Calculated properties

BaPo(BO3)2 in R-3 was studied in r²SCAN, where its average atomic basin volume of barium from Bader analysis equals 25.0 Å³, its average atomic basin volume of boron from Bader analysis equals 1.7 Å³, its average atomic basin volume of polonium from Bader analysis equals 15.4 Å³ and its average atomic basin volume of oxygen from Bader analysis equals 16.5 Å³.

Within r²SCAN, Pt₃In₂Si in No. 63 is found to have an average atomic basin volume of platinum from Bader analysis of 21.7 Å³, an average atomic basin volume of indium from Bader analysis of 17.2 Å³ and an average atomic basin volume of silicon from Bader analysis of 10.3 Å³.

Mg₂NiWO₆ in No. 14 was studied in r2SCAN+U, where its average atomic basin volume of magnesium from Bader analysis equals 4.9 Å³, its average atomic basin volume of nickel from Bader analysis equals 8.7 Å³, its average atomic basin volume of tungsten from Bader analysis equals 8.3 Å³ and its average atomic basin volume of oxygen from Bader analysis equals 12.4 Å³.

Within r2SCAN+rVV10, ordered Mg₀.₂₅Cd₀.₇₅Te in No. 38 is found to have an average atomic basin volume of magnesium from Bader analysis of 7.7 Å³, an average atomic basin volume of cadmium from Bader analysis of 24.5 Å³ and an average atomic basin volume of tellurium from Bader analysis of 48.3 Å³.

Within r2SCAN+U, Mn₁₂O₇F₁₇ in No. 1 is found to have an average atomic basin volume of manganese from Bader analysis of 8.9 Å³, an average atomic basin volume of oxygen from Bader analysis of 13.7 Å³ and an average atomic basin volume of fluorine from Bader analysis of 12.9 Å³.

NaAg4Br6 in Amm2 was studied in r2SCAN+rVV10, where its average atomic basin volume of sodium from Bader analysis equals 8.8 Å³, its average atomic basin volume of silver from Bader analysis equals 19.1 Å³ and its average atomic basin volume of bromine from Bader analysis equals 31.5 Å³.

Within r²SCAN, PdPt₈In₂ in No. 71 is found to have an average atomic basin volume of palladium from Bader analysis of 13.7 Å³, an average atomic basin volume of platinum from Bader analysis of 17.6 Å³ and an average atomic basin volume of indium from Bader analysis of 14.7 Å³.

Within r²SCAN, TiPd₁₅Sn₄ in No. 123 is found to have an average atomic basin volume of titanium from Bader analysis of 9.6 Å³, an average atomic basin volume of palladium from Bader analysis of 16.2 Å³ and an average atomic basin volume of tin from Bader analysis of 15.5 Å³.

Within r²SCAN, YCu2In3 in P6/mmm is found to have an average atomic basin volume of yttrium from Bader analysis of 19.1 Å³, an average atomic basin volume of copper from Bader analysis of 16.9 Å³ and an average atomic basin volume of indium from Bader analysis of 23.1 Å³.

TcAl₄ in No. 8 was studied in r²SCAN, where its average atomic basin volume of technetium from Bader analysis equals 34.6 Å³ and its average atomic basin volume of aluminum from Bader analysis equals 10.3 Å³.

Within r²SCAN, La5Au2Ga in I4/mcm is found to have an average atomic basin volume of lanthanum from Bader analysis of 27.0 Å³, an average atomic basin volume of gold from Bader analysis of 32.9 Å³ and an average atomic basin volume of gallium from Bader analysis of 36.5 Å³.

Within r2SCAN+rVV10, FrAuI₃ in No. 139 is found to have an average atomic basin volume of francium from Bader analysis of 45.5 Å³, an average atomic basin volume of gold from Bader analysis of 23.3 Å³ and an average atomic basin volume of iodine from Bader analysis of 45.4 Å³.